Simulation summary

At the CCSD(T)//ωB97X-D3(BJ) level, the SiBr₃SiBr₂ + Br channel of gas-phase Si₂Br₆ dissociation (parent molecule: hexabromodisilane) (remark: not checked against measurements) shows a D_0 of 3.77 eV.
At the r2SCAN-D4//ωB97X-D3(BJ) level, the gas-phase dissociation MnCp(CO)2(NH3) → Mn(CO)2(NH3) + Cp (remark: not checked against measurements; the double hybrid and the other functionals disagree) shows a D_0 of 4.14 eV.